DFT results

formula	symmetry	functional	remark	result
Ta<sub>12</sub>Li<sub>3</sub>O<sub>31</sub>	Pm, No. 6	DFT-r2SCAN	-	calculated band gap with spin-orbit coupling 0.00 eV
OsCa<sub>2</sub>Li<sub>3</sub>O<sub>6</sub>	C2/m, No. 12	DFT-r2SCAN	-	cohesive energy with spin-orbit coupling 5.06 eV/atom
Mg2Pt3Cu	Cmmm	DFT-r2SCAN	metallic, and in good metals electrons carry most of the heat	bulk over shear modulus 2.32; longitudinal sound speed 4.38 km/s; transverse sound speed 2.29 km/s; mean sound speed 2.56 km/s; Debye temperature 312 K; minimum lattice thermal conductivity 0.83 W/(m K)
HfSc<sub>2</sub>YN<sub>4</sub>	P2/m, No. 10	DFT-r2SCAN	-	mean Bader basin volume (Y) 11.9 Å³; mean Bader basin volume (Sc) 9.1 Å³; mean Bader basin volume (Hf) 11.2 Å³; mean Bader basin volume (N) 14.0 Å³
Y<sub>2</sub>ErCs<sub>3</sub>Te<sub>6</sub>	C2/m, No. 12	r2SCAN+rVV10 shifted to the HSE06 gap	-	refractive index at long wavelengths 2.45; electronic permittivity 6.02; refractive index at 589 nm 2.72; birefringence at long wavelengths 0.098; birefringence at 589 nm 0.181; onset of direct absorption at 1 per μm 2.86 eV
Gd<sub>2</sub>TeS<sub>2</sub>	P-3m1, No. 164	r2SCAN+rVV10 shifted to the HSE06 gap	-	refractive index at 589 nm (across c) 2.91; refractive index at 589 nm (along c) 2.86
Cu<sub>2</sub>Pt<sub>9</sub>W	P4/mmm, No. 123	DFT-r2SCAN	-	absorption of a small sphere in water (400 to 700 nm) 10 μm²/μm³; absorption of a small sphere in water (700 to 1350 nm) 2.5 μm²/μm³
SnAu<sub>6</sub>Pd	P-6m2, No. 187	DFT-r2SCAN	-	interband ε2 (3 eV) 9.3; interband ε2 (5 eV) 6.0